Calculated properties

According to MEAM (force field), TiNiAl₂ in Cmcm, #63 (remark: doubtful: it relaxed to a cell whose proportions differ from the given one's by over 8%) has a lowest optical phonon at the zone centre (negative if imaginary) of 146.7 cm⁻¹.
At the GGA-PBEsol level, Hf6In2S in Fm-3m shows a lowest optical phonon at the zone centre (negative if imaginary) of 66.10 cm⁻¹.
At the GGA-PBEsol level, RhCu3Al6 in P3m1 shows a lowest optical phonon at the zone centre (negative if imaginary) of 86.49 cm⁻¹.
According to GGA-PBEsol, Ti₂PdCu₂ in P4/nmm, #129 has a lowest optical phonon at the zone centre (negative if imaginary) of 73.17 cm⁻¹.
At the PET-OMat-S (machine-learned potential) level, LaGa₃ in C2/m, #12 shows a lowest optical phonon at the zone centre (negative if imaginary) of 70.00 cm⁻¹.
According to MACE-MPA-0 (machine-learned potential), Ag₃Cu₄ in R-3m, #166 has a lowest optical phonon at the zone centre (negative if imaginary) of 35.98 cm⁻¹.
According to PET-OMat-S (machine-learned potential), CdHg2Zn2Se5 in I-4m2 has a lowest optical phonon at the zone centre (negative if imaginary) of 23.54 cm⁻¹.
According to MACE-MPA-0 (machine-learned potential), Zr2FeIn in P4/mmm has a lowest optical phonon at the zone centre (negative if imaginary) of 59.58 cm⁻¹.
According to MACE-MPA-0 (machine-learned potential), Y2TeS in R3m has a lowest optical phonon at the zone centre (negative if imaginary) of 111.8 cm⁻¹.
At the PET-OMat-S (machine-learned potential) level, Y6AuAg5 in P2/m shows a lowest optical phonon at the zone centre (negative if imaginary) of 36.29 cm⁻¹.
At the rVV10 level, LaPtI in P-3m1, #164 shows a lowest optical phonon at the zone centre (negative if imaginary) of 44.49 cm⁻¹.
At the PET-OMAD-S (machine-learned potential) level, BaAg₅Ga₂ in Immm, #71 shows a lowest optical phonon at the zone centre (negative if imaginary) of 44.82 cm⁻¹.